crystal	system	functional	Wiberg bond order from Ru to the ligand's carboxyl O
[Ru(C2O4)3]³⁻(aq)	octahedral, doublet, ligand bound by 6 carboxyl O; ligand, in any protonation state: oxalate	ωB97M-V/SMD//B3LYP-D4 with no outer waters	0.39